First-principles data

| formula | functional | Al-Cl distance to the leaving ligand in the reactant [Å] | total Wiberg-Mayer bond order to the leaving ligand | relaxed force constant of the bond that breaks [N/m] | Bader charge on the leaving ligand in the reactant [e] | electronic dissociation energy to unrelaxed fragments [kJ/mol] |
|---|---|---|---|---|---|---|
| gas-phase reaction AlCl2(NMe2) → AlCl(NMe2) + Cl | PBE0-D3(BJ) | 2.084 | 0.94 | 265 | -0.82 | 491 |
| gas-phase reaction AlCl2(OSiH3) → AlCl(OSiH3) + Cl | PBE0-D3(BJ) | 2.073 | 0.96 | 277 | -0.81 | 482 |